Computed values

Q: What does PET-OMat-S (machine-learned potential) give for SnSi$_{5}$C$_{6}$ in P$\bar{4}$m2?
A: The C$_{44}$ is 187.7 GPa, the Poisson's ratio (Voigt–Reuss–Hill average) is 0.177, the estimated Vickers hardness (empirical correlation) is 23.51 GPa, the longitudinal wave speed c$_{L}$ in a polycrystal is 9.904 km s⁻¹, the S-wave velocity of the polycrystalline material is 6.206 km s⁻¹ and the Θ$_{D}$ (elastic) is 905.8 K.

Task: estimate the PET-OMAD-S (machine-learned potential) result for Ga7PSb6 in I-4m2.
Answer: C$_{44}$ 36.22 GPa, Poisson's ratio (Voigt–Reuss–Hill average) 0.271, estimated Vickers hardness (empirical correlation) 4.201 GPa, longitudinal wave speed c$_{L}$ in a polycrystal 4.029 km s⁻¹, S-wave velocity of the polycrystalline material 2.258 km s⁻¹ and Θ$_{D}$ (elastic) 248.9 K